Simulation summary

crystal, space group, functional, result
NaHgIF2, "P2_1/m, #11", r2SCAN+rVV10, Hg–F nearest-neighbor distance 2.18 Å; Na–F nearest-neighbor distance 2.23 Å; Hg–I nearest-neighbor distance 2.64 Å
ErTl, "Pm-3m, #221", DFT (r2SCAN), bulk modulus B 64 GPa